| Crystal | Space group | Functional | Volume [Å³/atom] |
|---|---|---|---|
| TaNb2Hg6In3 | Cmmm | HSE | 22.7 |